## La2Ag3AuSi4 in C222, no. 21
BEEF-vdW results
volume per atom: 20.1 Å³/atom

## CsRbS in R-3m
PET-OMAD-S (machine-learned potential) results
remark: without LO-TO splitting
highest optical phonon frequency at Γ: 163 1/cm

## BaAg2P4 in Fddd, no. 70
r2SCAN meta-GGA results
theoretical VBM–CBM gap: 0.15 eV

## AgCuGa2Te2S2 in C2, no. 5
HSE06 hybrid DFT results
average electron effective mass: 0.13 m_0

## Te4AsP3Cl4 in P3m1, no. 156
HSE06+D3 results
mass per unit volume: 4.163 g/cc
average nearest-neighbour interatomic distance: 2.482 Å
lattice parameter a: 7.566 Å
unit cell dimension c: 6.597 Å
avg. distance from As to its 6 NNs: 2.708 Å
avg. distance from P to its 6 NNs: 2.790 Å

## AgHfNbO5 in C2/c, no. 15, fixed AgHfVO5 cell
DFT (PBEsol) results
frequency of the lowest Γ-point optical mode (negative values denote imaginary frequencies): -90.72 1/cm
average high-frequency dielectric constant: 4.561
mean long-wavelength refractive index: 2.136

## KYSe2 in R3m, no. 160
r²SCANh results
theoretical VBM–CBM gap: 3.04 eV

## germanium(II) iodide in P3m1, no. 156
DFT-LDA results
frequency of the lowest Γ-point optical mode (negative values denote imaginary frequencies): 16.22 1/cm

## ordered In0.5Al0.5Bi in I-42d, no. 122
DFT (PBEsol) results
frequency of the lowest Γ-point optical mode (negative values denote imaginary frequencies): 26.20 1/cm

## Mg3Zn3S4Te2 in P3m1
r²SCAN+SOC results
heat of formation: -1.02 eV per atom

## Ba3Mg2Cu2P4 in P-3m1, no. 164
WC results
frequency of the lowest Γ-point optical mode (negative values denote imaginary frequencies): 55.07 1/cm

## SrGe2S3 in P-3m1, no. 164
optB88-vdW results
frequency of the lowest Γ-point optical mode (negative values denote imaginary frequencies): -78.77 1/cm

## CaCo2SiSb in I4mm, no. 107, (001)-plane biaxial strain: +1.2%
PBEsol+DMFT results
theoretical VBM–CBM gap: 0.00 eV

## Ag5Sn in P-62m, no. 189, under biaxial strain of +2% in the (0001) plane, other dimensions fixed
PET-OMat-S (machine-learned potential) results
remark: without LO-TO splitting
highest optical phonon frequency at Γ: 133 1/cm

## Sr3MgO in Pm-3m, no. 221
AM05 results
remark: doubtful
near-Fermi-level density of states (DOS, window half-width ≈ 0.2 eV): 0.736 states/eV per atom

## MnRh in Pm-3m
HSE06 hybrid DFT results
remark: not the ground state
magnetization M: 0.00 Bohr magnetons per atom